Relaxed structures from a DFT study of these cases:
- bulk polar (Pca21) Hf0.5Zr0.5O2; ordered alloy, stress-free
- bulk fcc Rh; stress-free
- a shorted capacitor of polar (Pca21) Hf0.5Zr0.5O2 (111) between Rh(111) electrodes; 6 cation planes thick, ordered alloy, fcc Rh strained to fit the film, abrupt single-domain model

They can include metastable forms, forms that only their symmetry keeps from distorting, and reference structures, such as a clean host or a free molecule. Many lattices were held, and may come from another functional. Learned potentials proposed many of the starting structures, and made any amorphous part.

A periodic stack of film and electrode (12 Hf, 44 O, 35 Rh and 12 Zr atoms), relaxed in r2SCAN+rVV10 with its third lattice vector free:
103
Lattice="-3.4862 6.227 0 -7.2698 0 0 -1.5302 0.7923 28.5329" pbc="T T T"
Hf -8.935 3.245 0.145
O -3.515 2.023 0.499
O -9.008 5.404 0.921
O -6.925 2.952 0.972
O -0.61 0.402 1.715
O -4.596 3.762 1.95
O -6.802 6.25 2.074
O -9.124 3.225 2.256
Hf -3.549 2.066 2.722
O -5.461 1.18 2.814
Zr -7.264 2.115 2.857
Zr -8.659 5.293 2.967
Hf -5.152 5.364 3.052
O -6.94 4.134 3.512
O -1.738 1.24 3.807
O -3.207 5.116 3.888
O -4.077 2.542 4.647
O -8.079 5.848 4.983
O -6.818 2.144 5.082
O -5.342 5.348 5.202
O -8.95 3.31 5.719
Hf -7.001 4.165 5.712
Zr -3.487 4.237 5.81
Zr -1.394 1.184 5.887
Hf -5.146 1.273 5.999
O -10.433 6.251 6.457
O -3.199 1.018 6.84
O -5.202 3.365 6.77
O -7.55 4.641 7.624
O -8.09 1.741 7.922
O -3.025 4.261 8.035
O -5.34 1.244 8.142
O -5.163 5.422 8.679
Hf -10.491 6.29 8.659
Zr -6.967 6.357 8.75
Zr -4.877 3.306 8.863
Hf -8.625 3.385 8.958
O -3.162 2.139 9.421
O -8.689 5.497 9.715
O -6.681 3.122 9.803
O -7.551 0.541 10.572
O -4.283 3.856 10.897
O -6.514 6.369 10.971
O -8.831 3.365 11.105
Hf -3.198 2.156 11.605
O -5.15 1.348 11.7
Zr -7 2.237 11.735
Zr -8.353 5.435 11.788
Hf -4.853 5.489 11.921
O -6.678 4.253 12.369
O -1.448 1.358 12.691
O -10.142 5.338 12.77
O -3.649 2.667 13.569
O -7.784 5.99 13.837
O -6.599 2.286 13.952
O -5.027 5.357 14.03
Hf -6.785 4.372 14.649
Zr -3.14 4.365 14.685
Zr -8.284 1.149 14.843
Hf -4.859 1.488 14.768
Rh -8.764 3.962 16.637
Rh -4.198 3.14 16.84
Rh -2.244 1.357 16.946
Rh -6.758 2.238 16.948
Rh -10.815 5.799 16.863
Rh -6.169 4.928 17.029
Rh -8.215 6.618 17.046
Rh -7.831 1.076 19.144
Rh -2.59 2.865 19.115
Rh -7.244 3.716 19.142
Rh -9.297 5.483 19.146
Rh -5.216 1.931 19.158
Rh -4.605 4.627 19.152
Rh -6.654 6.401 19.19
Rh -6.281 0.771 21.312
Rh -3.656 1.678 21.315
Rh -8.329 2.556 21.306
Rh -5.682 3.459 21.308
Rh -10.354 4.337 21.315
Rh -7.728 5.226 21.326
Rh -5.115 6.121 21.33
Rh -6.758 2.277 23.405
Rh -2.11 1.368 23.514
Rh -4.126 3.182 23.494
Rh -8.821 4.029 23.464
Rh -6.171 4.95 23.489
Rh -10.844 5.841 23.509
Rh -8.217 6.718 23.475
Rh -5.207 1.996 25.578
Rh -2.602 2.825 25.639
Rh -7.206 3.776 25.568
Rh -9.278 5.524 25.561
Rh -7.747 1.17 25.667
Rh -4.657 4.669 25.676
Rh -6.708 6.403 25.695
O -9.308 5.241 27.521
O -2.626 2.409 27.679
O -7.169 1.887 27.759
O -4.814 4.99 27.778
O -6.989 6.134 28.131
Zr -5.378 0.795 28.437
Zr -6.727 3.982 28.382
Hf -5.059 6.991 28.363

A periodic stack of film and electrode (12 Hf, 44 O, 35 Rh and 12 Zr atoms), relaxed in r2SCAN+rVV10 with its third lattice vector free:
103
Lattice="-3.4862 6.227 0 -7.2698 0 0 -0.5109 -1.0014 28.4147" pbc="T T T"
Zr -5.132 3.047 0.003
Hf -8.922 3.142 0.086
O -3.371 1.934 0.553
O -6.994 2.837 0.848
O -8.908 5.242 0.754
O -0.584 0.364 1.708
O -4.526 3.682 1.986
O -3.285 -0.052 2.135
O -9.078 3.182 2.285
O -5.427 1.124 2.666
Hf -3.47 1.979 2.79
Zr -7.251 2.036 2.888
Zr -8.604 5.224 2.98
Hf -5.11 5.298 3.088
O -6.878 4.045 3.48
O -1.696 1.161 3.821
O -3.158 5.083 3.879
O -4.06 2.468 4.647
O -8.023 5.791 4.924
O -6.771 2.051 5.047
O -5.299 5.267 5.208
O -8.91 3.239 5.664
Hf -6.964 4.079 5.724
Zr -3.452 4.159 5.837
Zr -1.352 1.108 5.936
Hf -5.112 1.188 6.036
O -6.884 -0.057 6.446
O -3.169 0.956 6.824
O -5.187 3.268 6.753
O -7.54 4.586 7.591
O -8.012 1.695 7.882
O -2.988 4.169 7.992
O -5.298 1.158 8.159
O -5.127 5.368 8.573
Hf -6.969 -0.028 8.678
Zr -3.456 0.041 8.792
Zr -4.841 3.237 8.873
Hf -8.596 3.312 8.977
O -3.098 2.057 9.388
O -8.68 5.386 9.711
O -6.65 3.09 9.783
O -7.564 0.493 10.54
O -4.2 3.858 10.776
O -2.982 0.03 10.937
O -8.77 3.284 11.11
O -5.127 1.244 11.527
Hf -3.182 2.093 11.589
Zr -6.954 2.146 11.726
Zr -8.308 5.338 11.83
Hf -4.793 5.415 11.96
O -6.539 4.163 12.378
O -1.45 1.285 12.668
O -10.114 5.284 12.748
O -3.879 2.766 13.332
O -4.105 -0.238 13.735
O -6.537 2.129 13.861
O -4.964 5.445 14.124
O -8.561 3.484 14.405
Hf -6.672 4.224 14.564
Zr -3.173 4.21 14.717
Zr -8.273 1.235 14.779
Hf -4.831 1.322 14.767
O -6.457 0.052 15.309
O -2.906 1.666 15.404
O -4.995 3.338 15.47
Rh -5.831 0.423 17.316
Rh -3.121 1.357 17.412
Rh -7.82 2.271 17.416
Rh -7.255 4.898 17.37
Rh -1.138 -0.429 17.478
Rh -5.213 3.155 17.467
Rh -9.832 4.035 17.488
Rh -4.245 0.189 19.519
Rh -6.256 1.947 19.544
Rh -1.616 1.082 19.592
Rh -3.66 2.842 19.586
Rh -8.283 3.749 19.627
Rh -5.709 4.628 19.592
Rh -10.341 5.522 19.618
Rh -4.716 1.685 21.724
Rh -9.378 2.558 21.746
Rh -8.794 5.245 21.749
Rh -2.688 -0.099 21.755
Rh -7.345 0.782 21.752
Rh -6.758 3.461 21.756
Rh -4.147 4.342 21.756
Rh -1.152 -0.407 23.949
Rh -5.78 0.518 23.856
Rh -3.145 1.418 23.935
Rh -7.872 2.281 23.888
Rh -5.191 3.186 23.901
Rh -9.867 4.082 23.94
Rh -7.248 4.96 23.913
Rh -6.307 2.016 25.994
Rh -6.771 -0.582 26.135
Rh -4.268 0.293 26.058
Rh -8.357 3.727 26.132
Rh -5.692 4.651 26.113
Rh -1.602 1.086 26.201
Rh -3.636 2.922 26.294
O -5.878 4.155 28.301
Hf -3.948 4.913 28.314
Zr -7.653 5.138 28.308
